Calculated properties

anti-K2NiF4-type K₄OBr₂, S-on-Br substitution, substituted fraction x = 1/10 / hybrid DFT (HSE06) / calculated max. energy gap near EF 2.144 eV / calculated E_LUMO − E_HOMO 0.000 eV / net spin magnetization integrated over the cell 1 Bohr magnetons / largest on-site spin moment 0.235 Bohr magnetons
KLaSiSe₄ [P2₁], neutral Se antisite on the Si site, supercell size: 28 atoms / TPSSh / calculated max. energy gap near EF 1.791 eV / calculated E_LUMO − E_HOMO 1.791 eV
ordered W₀.₄Mo₀.₆S₁.₈Se₀.₂, two-dimensional (2D) nanosheet / HISS / calculated max. energy gap near EF 2.280 eV / calculated E_LUMO − E_HOMO 2.280 eV
Cd2SSe [Cm], neutral S-on-Se antisite (site 2 of 2), 32-atom cell / DD-PBE0 / calculated max. energy gap near EF 1.893 eV / calculated E_LUMO − E_HOMO 1.893 eV
wurtzite CdSe [P63mc], Zn substituting for Cd, 1 in 18 / DFT (r2SCAN) / calculated max. energy gap near EF 1.128 eV / calculated E_LUMO − E_HOMO 1.128 eV [observed: undoped CdSe (hexagonal, P63mc): band gap 1.75 eV (293 K)]
InGa7P8 [I-4m2], As substituting for P (next to 4 Ga), 1 in 16 / hybrid DFT (HSE06) / calculated max. energy gap near EF 2.127 eV / calculated E_LUMO − E_HOMO 2.127 eV
scandium(III) sulfide [Fddd], Ge-on-S substitution (site 2 of 2), substituted fraction x = 1/24 / hybrid DFT (HSE06) / calculated max. energy gap near EF 0.878 eV / calculated E_LUMO − E_HOMO 0.878 eV / net spin magnetization integrated over the cell 2 Bohr magnetons / largest on-site spin moment 0.718 Bohr magnetons [observed: undoped Sc2S3 (Fddd): band gap 2.8 eV]
ordered In₀.₇₅Al₀.₂₅Sb [R3m] / hybrid DFT (HSE06) / calculated max. energy gap near EF 0.661 eV / calculated E_LUMO − E_HOMO 0.661 eV